Simulation summary

Sc<sub>2</sub>CdIn [Fm-3m] | SevenNet-0 (machine-learned potential) | lowest ω<sub>opt</sub>(Γ) (< 0 if imaginary) 75.88 cm^-1
Sc<sub>4</sub>Si<sub>3</sub>GeO<sub>14</sub> [Pm] | r2SCAN | lowest ω<sub>opt</sub>(Γ) (< 0 if imaginary) 141.9 cm^-1 | mean high-frequency relative permittivity 3.557 | long-wavelength index of refraction (isotropic average) 1.886
In<sub>4</sub>GaP<sub>3</sub>As<sub>2</sub> [R3m], -1.5% uniaxial strain along [11-20] | MACE-MPA-0 (machine-learned potential) | lowest ω<sub>opt</sub>(Γ) (< 0 if imaginary) 33.11 cm^-1
IrPtSn4 [P4/mmm] | PBEsol | lowest ω<sub>opt</sub>(Γ) (< 0 if imaginary) 86.40 cm^-1
MgTaVO<sub>2</sub>F<sub>8</sub> [Cm] | r²SCAN+D3(BJ) | lowest ω<sub>opt</sub>(Γ) (< 0 if imaginary) 43.44 cm^-1
Li<sub>2</sub>B<sub>2</sub>STe<sub>2</sub>Se [C2] | PBEsol | lowest ω<sub>opt</sub>(Γ) (< 0 if imaginary) 83.81 cm^-1 | mean high-frequency relative permittivity 7.333 | long-wavelength index of refraction (isotropic average) 2.708
AgGa<sub>4</sub>AlSe<sub>8</sub> [P-42m] | PBEsol | lowest ω<sub>opt</sub>(Γ) (< 0 if imaginary) 40.45 cm^-1
ordered Mg<sub>0.75</sub>Hg<sub>0.25</sub>O [C2/m] | MACE-MPA-0 (machine-learned potential) | lowest ω<sub>opt</sub>(Γ) (< 0 if imaginary) 76.41 cm^-1